{"formula": "the reaction CH3CH2OH* → CH2CH2OH* + H* on W(110)", "xc": "optB88-vdW//rev-vdW-DF2", "remark": "not checked against measurements", "ΔE of reaction with adsorbates at infinite separation [eV]": -0.48}
{"formula": "the gas-phase ion-pair formation e⁻ + SiMe2(NiPr2) → SiMe2⁻ + NiPr2⁺ (rearranged) + e⁻", "xc": "r2SCAN-D4//ωB97X-D3(BJ)", "remark": "not checked against measurements", "thermochemical threshold at 0 K [eV]": 7.44}
{"formula": "cleavage of the TaF2Cl2–F bond in gas-phase TaF3Cl2", "xc": "B2GP-PLYP-D3(BJ)//ωB97X-D3(BJ)", "remark": "not checked against measurements", "bond dissociation energy at 0 K [eV]": 5.75}
{"formula": "gas-phase electron-impact dissociative ionization e + SiCl3(OH) → SiCl3⁺ + OH + 2e", "xc": "CCSD(T)//ωB97X-D3(BJ)", "remark": "not checked against measurements", "thermochemical threshold at 0 K [eV]": 13.41}